Simulation summary

We ran r²SCAN+rVV10 on Fr2MnVS4 in C2/c, No. 15 and found that its effective mass of electrons is 2.80 m0.
When cubic Sr2NiIrO6 is calculated with r²SCAN+U, the effective mass of electrons is 4.60 m0.
We ran r²SCAN+U on Sr6YMn(BO3)6 in P-1 and found that its effective mass of electrons is 40.00 m0.
When NaCuCl4 in P21/c, No. 14 is calculated with r²SCAN+rVV10, the effective mass of electrons is 2.60 m0.